First-principles data

Compound  Case  Functional  Remark  per-cell reduction in infrared intensity IIR, from peak height as a single-line equivalent [km/mol]
α-cristobalite SiO2(101) with 4.9 single silanols per nm²  loss peak (mostly the O-H stretch of weakly hydrogen-bonded OH bonded to Si) in the infrared difference spectrum (after less before, reacting groups only, field normal to the surface, 20 cm-1 line width) of the step O-SiH2I* + H2O → O-SiH2(OH)* + HI (earlier: SiH2I2 binds at O-H and loses I as HI), 1.6 nm² cell  r2SCAN+rVV10  not checked against measurements; the product may have lower forms  130